Calculated properties

formula; method; remark; Cahill-Pohl lower limit to the thermal conductivity at 300 K [W/m·K]; high-temperature minimum thermal conductivity (Cahill model) [W/m·K]; longitudinal sound velocity [km/s]; transverse elastic wave velocity [km/s]
non-crystalline Ge30Te26Se20S24; r²SCAN+rVV10; "a learned potential made the glass; its conductivities tend to be high"; 0.28; 0.28; 2.36; 1.32
amorphous As30Ge11Te43S16; r²SCAN+rVV10; "a learned potential made the glass; its conductivities tend to be high"; 0.26; 0.27; 2.29; 1.23
non-crystalline 83TiO2·17Bi2O3; r²SCAN+rVV10; a learned potential made the glass; 0.90; 1.0; 4.77; 2.52
amorphous Hf63Si37 oxide; r²SCAN+rVV10; a learned potential made the glass; 0.89; 0.98; 4.62; 2.54
non-crystalline Ge22Sb20Se19S39; r²SCAN+rVV10; "a learned potential made the glass; its conductivities tend to be high"; 0.33; 0.34; 2.65; 1.47
non-crystalline 75.8HfO2·9.9Al2O3·14.3TiO2; r²SCAN+rVV10; a learned potential made the glass; 0.99; 1.1; 5.10; 2.68
amorphous Zr76Ta24 oxide; r²SCAN+rVV10; a learned potential made the glass; 0.98; 1.1; 5.27; 2.74
amorphous Ge34Sb12Te54; r²SCAN+rVV10; "a learned potential made the glass; its conductivities tend to be high"; 0.28; 0.28; 2.43; 1.33
non-crystalline C66H34 (density 1.743 g/cm³); r²SCAN+rVV10; a learned potential made the glass; 1.7; 2.6; 8.84; 4.91
non-crystalline Ag19Ge20Te61; r²SCAN+rVV10; "a learned potential made the glass; its conductivities tend to be high"; 0.30; 0.31; 2.61; 1.36
non-crystalline 93SiO2·7P2O5; r²SCAN+rVV10; "a learned potential made the glass; the cells have voids"; 0.99; 1.1; 5.55; 3.38
amorphous Hf44Y35Ti21 oxide; r²SCAN+rVV10; a learned potential made the glass; 0.97; 1.1; 5.19; 2.70
non-crystalline Ge20Se71S9; r²SCAN+rVV10; "a learned potential made the glass; its conductivities tend to be high"; 0.24; 0.24; 2.06; 1.10
non-crystalline Ge18As32Se31S19; r²SCAN+rVV10; "a learned potential made the glass; its conductivities tend to be high"; 0.32; 0.32; 2.56; 1.39
amorphous Si20S53Te27; r²SCAN+rVV10; "a learned potential made the glass; its conductivities tend to be high"; 0.28; 0.28; 2.38; 1.27
non-crystalline 24.2Ga2O3·42.2SnO2·33.5ZnO; r²SCAN+rVV10; a learned potential made the glass; 1.0; 1.2; 5.42; 2.81
non-crystalline Sn5Ge38Se57; r²SCAN+rVV10; "a learned potential made the glass; its conductivities tend to be high"; 0.32; 0.32; 2.56; 1.38
non-crystalline 70La2O3·30Ta2O5; r²SCAN+rVV10; a learned potential made the glass; 0.72; 0.78; 4.30; 2.16
non-crystalline Al0.76Si0.24O0.679N0.627; r²SCAN+rVV10; a learned potential made the glass; 1.5; 2.1; 8.88; 5.02
amorphous In18Sb6Se76; r²SCAN+rVV10; "a learned potential made the glass; its conductivities tend to be high"; 0.29; 0.30; 2.42; 1.32
non-crystalline 66.7SiO2·30B2O3·3.3Li2O; r²SCAN+rVV10; "a learned potential made the glass; the cells have voids"; 0.95; 1.1; 4.93; 2.93
non-crystalline 60In2O3·40Al2O3; r²SCAN+rVV10; a learned potential made the glass; 1.0; 1.2; 5.46; 2.84
amorphous Si42Al23Zr23Sr12 oxynitride with 44% N; r²SCAN+rVV10; a learned potential made the glass; 1.2; 1.4; 6.55; 3.56
non-crystalline Hf0.8Lu0.2O0.76N0.76; r²SCAN+rVV10; a learned potential made the glass; 0.85; 0.94; 4.68; 2.37